Nb2LaO6 (Pnma) by r2SCAN → bulk modulus 167 GPa
Cr2La2O5 (P42/m) by r2SCAN+U → bulk modulus 135 GPa
sinoite (Si2ON2) by r2SCAN+rVV10 → bulk modulus 126 GPa
Mn2Fe2Co (R3m) by r2SCAN → bulk modulus 138 GPa
Nb5LaBa2O15 (P4/mbm) by r2SCAN → bulk modulus 175 GPa
RuNaO3 (R-3c) by r2SCAN → bulk modulus 174 GPa
CuBiO3 (R3c) by r2SCAN+U → bulk modulus 125 GPa
PtCo3 (Pm-3m) by r2SCAN → bulk modulus 207 GPa